DFT results

K₂LiZnBr₅ (Cmc2₁) was studied in r2SCAN+rVV10, where its effective mass of electrons along the crystallographic a axis equals 0.26 m_0, its electron mass parallel to the c-axis equals 0.45 m_0 and its electron effective mass along b equals 1.0 m_0. AuScO₂ (R-3m) was studied in r2SCAN meta-GGA, where its m_e* in the ab plane equals 1.0 m_0 and its electron mass parallel to the c-axis equals 0.36 m_0. Within r2SCAN meta-GGA, Ho2Zn(SO4)2(TeO3)2 (P-1) is found to have an effective mass m_n* for electrons 5° away from [11−1] of 1.2 m_0, an effective mass m_n* for electrons 24° away from [1−11] of 4.6 m_0 and an effective mass m_n* for electrons 4° away from [1−1−1] of 14 m_0. PbBeSi₂O₆ (C2/c) was studied in r2SCAN meta-GGA, where its electron m* at 21° relative to the c axis equals 0.87 m_0, its effective mass m_n* for electrons 10° away from [101] equals 1.7 m_0 and its electron effective mass along b equals 1.8 m_0. Within r2SCAN meta-GGA, CsZn₄P₃ (P4/mmm) is found to have a m_e* in the ab plane of 0.17 m_0 and an electron mass parallel to the c-axis of 28 m_0. K₃NdBi₂Se₆ (C2/m) was studied in r2SCAN+rVV10, where its effective mass of electrons along the crystallographic a axis equals 0.41 m_0, its electron effective mass along b equals 0.42 m_0 and its out-of-plane (⊥ ab) electron effective mass m* equals 6.0 m_0. yttrium oxyfluoride (YOF) (P2₁/c) was studied in r2SCAN meta-GGA, where its conduction-band effective mass at 25° from the a axis equals 0.53 m_0, its electron effective mass along b equals 0.53 m_0 and its m_e* (25° from c*) equals 0.63 m_0. Rb₂KNbOF₅ (I4mm) was studied in r2SCAN meta-GGA, where its m_e* in the ab plane equals 14 m_0 and its electron mass parallel to the c-axis equals 4.8 m_0. Within r2SCAN+rVV10, C₅H₁₃ClN₂O₂ (P2₁) is found to have an electron effective mass along b of 3.9 m_0 and an effective mass of electrons along the crystallographic a axis of 6.9 m_0. Within r2SCAN meta-GGA, RbK₃Zn₂Sn₂ (Pm) is found to have an electron effective mass along b of 0.55 m_0, an effective mass m_n* for electrons 10° away from [10−1] of 0.77 m_0 and an effective mass m_n* for electrons 12° away from [101] of 1.9 m_0. Sr₂CeCu₂S₅ (C2/m) was studied in r2SCAN meta-GGA, where its electron effective mass along b equals 7.2 m_0. Within r2SCAN meta-GGA, SrMo₂O₄(PO₄)₂ (P2₁/c) is found to have a conduction-band effective mass at 13° from the a axis of 8.4 m_0, a m_e* (13° from c*) of 12 m_0 and an electron effective mass along b of 22 m_0. TlAg₂YBr₆ (R3) was studied in r2SCAN+rVV10, where its m_e* in the ab plane equals 0.62 m_0 and its electron mass parallel to the c-axis equals 0.57 m_0. Within r2SCAN+rVV10, Bi₃SCl₇ (P3m1) is found to have a m_e* in the ab plane of 0.40 m_0 and an electron mass parallel to the c-axis of 7.8 m_0. CaV₃O(PO₄)₃ (P2₁) was studied in r2SCAN+U, where its electron effective mass along b equals 28 m_0 and its effective mass of electrons along the crystallographic a axis equals 35 m_0. Within r2SCAN meta-GGA, Ag2GeS3 (Cmc21) is found to have an electron mass parallel to the c-axis of 0.15 m_0, an electron effective mass along b of 0.23 m_0 and an effective mass of electrons along the crystallographic a axis of 0.24 m_0. Ba₂InAlSe₅ (Cmc2₁) was studied in r2SCAN+rVV10, where its effective mass of electrons along the crystallographic a axis equals 0.21 m_0, its electron effective mass along b equals 0.44 m_0 and its electron mass parallel to the c-axis equals 0.55 m_0. Within r2SCAN+rVV10, K₂Cu₂MgCl₆ (C2/m) is found to have an electron effective mass along b of 0.41 m_0, a m_e* (18° from c*) of 0.60 m_0 and a conduction-band effective mass at 18° from the a axis of 0.64 m_0. Within r2SCAN meta-GGA, LiSiBO₄ (I-4) is found to have a m_e* in the ab plane of 0.58 m_0 and an electron mass parallel to the c-axis of 0.57 m_0. Within r2SCAN+rVV10, RbKAuP (P2₁/m) is found to have an electron effective mass along b of 0.16 m_0, a conduction-band effective mass at 18° from the a axis of 0.60 m_0 and a m_e* (18° from c*) of 0.74 m_0. Ra3Cu2H8 (R-3m) was studied in r2SCAN meta-GGA, where its m_e* in the ab plane equals 0.67 m_0 and its electron mass parallel to the c-axis equals 0.42 m_0. Within r2SCAN+rVV10, SbAsSe₃ (Pnma) is found to have an electron effective mass along b of 0.096 m_0, an effective mass of electrons along the crystallographic a axis of 0.20 m_0 and an electron mass parallel to the c-axis of 0.85 m_0. CdGaPS (R3m) was studied in r2SCAN meta-GGA, where its m_e* in the ab plane equals 0.13 m_0 and its electron mass parallel to the c-axis equals 0.15 m_0. CmSbO₄ (P2₁/c) was studied in r2SCAN meta-GGA, where its electron effective mass along b equals 0.41 m_0, its m_e* (8° from c*) equals 0.45 m_0 and its conduction-band effective mass at 8° from the a axis equals 0.51 m_0. C16H28Co2N2O22P4 (P-1) was studied in r2SCAN+rVV10, where its effective mass of electrons at an angle of 3° to the crystallographic b axis equals 2.8 m_0 and its electron effective mass at 22° from the normal to the bc plane equals 10 m_0. sinhalite (MgAlBO₄) was studied in r2SCAN meta-GGA, where its electron effective mass along b equals 0.45 m_0, its effective mass of electrons along the crystallographic a axis equals 0.46 m_0 and its electron mass parallel to the c-axis equals 0.52 m_0. PbAcO₂Br (I4mm) was studied in r2SCAN+rVV10, where its m_e* in the ab plane equals 0.31 m_0 and its electron mass parallel to the c-axis equals 3.0 m_0. Sr₂InAlO₅ (Cmc2₁) was studied in r2SCAN meta-GGA, where its effective mass of electrons along the crystallographic a axis equals 0.34 m_0, its electron effective mass along b equals 0.37 m_0 and its electron mass parallel to the c-axis equals 0.42 m_0. Y₂Ag₂US₆ (C2/m) was studied in r2SCAN meta-GGA, where its electron effective mass along b equals 1.9 m_0, its effective mass of electrons along the crystallographic a axis equals 2.6 m_0 and its out-of-plane (⊥ ab) electron effective mass m* equals 22 m_0. Cs4PuF7 (C2/m) was studied in r2SCAN meta-GGA, where its electron effective mass along b equals 7.8 m_0. Within r2SCAN+rVV10, SnGeSe₃ (P2₁/c) is found to have an electron effective mass along b of 0.52 m_0, an effective mass m_n* for electrons 2° away from [10−1] of 0.60 m_0 and a conduction-band effective mass along the [101] axis of 0.70 m_0. Within r2SCAN meta-GGA, Na2ThP2 (P-3m1) is found to have a m_e* in the ab plane of 0.69 m_0 and an electron mass parallel to the c-axis of 1.1 m_0.